First-principles data

Co8In (I4/mmm) by DFT-PBEsol => min. optical phonon freq. at Γ (imag. as negative) 112.9 cm-1
YRh<sub>2</sub>Zn<sub>4</sub> (No. 136) by DFT-PBEsol => min. optical phonon freq. at Γ (imag. as negative) 42.44 cm-1